In3Al2B2N7 in I4mm (at 3 GPa) was studied in r²SCAN, where its change in volume equals -2.312 %.
Within r²SCAN, YWO4 in I41/a (at 9 GPa) is found to have a change in volume of -6.138 %.
Within r²SCAN, NbIrGa5 in P4/mmm (at 15 GPa) is found to have a change in volume of -8.507 %.
Within HSE, BaBe2ZnB2O6F2 in P-3 (at 8 GPa) is found to have a change in volume of -7.474 %.